Calculated properties

HSE06 hybrid DFT run on CHf2Zn in P63/mmc, (10-10) face, 14.0 Å film (remark: doubtful: it includes the strain energy of another functional's geometry) finished: surface energy σ = 2.21 J/m^2